## Eu3BiSb5 [P21/m]
PBE+U results
lattice constant a: 11.30 Å
length of lattice vector b: 4.383 Å
c-axis lattice parameter: 11.51 Å
β angle of the conventional unit cell: 101.2 °